Calculated properties

low-cristobalite SiO2(101) (single-silanol coverage: 4.9 nm⁻²), band of the rock of CH3 bonded to C (the 3rd highest in wavenumber of 3 such; one mode per cell) at the reacting site after the step O-H* + Mo(NtBu)2(NMe2)2 → O-Mo(NtBu)2(NMe2)* + HNMe2, simulation cell of 1.6 nm²; DFT (PBEsol) (remark: not checked against measurements; the product may have lower forms; less sure, as it couples to atoms that were held; rough, from few k-points); IR band intensity per simulation cell (sum over both field directions parallel to the surface) 3.2 km/mol
β-Si3N4(0001) with 6.0 NH2 and 6.0 NH per nm², band of the N-H stretch of hydrogen-bonded NH2 bonded to Hf and Si (one mode per cell) at the reacting site before the step N-HfCl3* + N2H4 → N-HfCl2(NHNH2)* + HCl (earlier: HfCl4 binds at N-H and loses Cl as HCl), 1.5 nm² cell; DFT (PBEsol) (remark: not checked against measurements); IR intensity per cell with the field normal to the surface 44 km/mol
2×1-reconstructed (100) face of silicon with one hydrogen atom chemisorbed on every dimer atom, band of the Hf-N stretch of N bonded to two C and Hf (mixed with the rock of CH3 bonded to N; symmetric N-C stretch of CH3 bonded to N; 2 modes per cell) at the reacting site after the step Si-H* + HfCp(NMe2)3 → Si-Hf(C5H5)(NMe2)2* + HNMe2, simulation cell of 1.2 nm²; r2SCAN+rVV10 (remark: not checked against measurements; the product may have lower forms); IR intensity per cell with the field normal to the surface 0.6 km/mol